| Crystal | Symmetry | Theory | Heat of formation [eV per atom] |
|---|---|---|---|
| AgLuTe2 | R-3m | r²SCAN+rVV10 | -0.94 |
| Ba3Pb4Te5Se2 | R-3m | r²SCAN+rVV10 | -1.25 |
| Cu2NaP | Cmcm | r²SCAN | -0.29 |
| TlInI2 | Amm2 | optB86b-vdW | -0.56 |
| CuDy2RbSe4 | Cmcm | r²SCAN | -1.76 |
| As2MnZn2 | P-4m2 | r²SCAN | -0.23 |
| CsI2In | Pmma | r²SCAN+rVV10 | -1.12 |
| PbS3Ta | Pma2 | r²SCAN+rVV10 | -0.96 |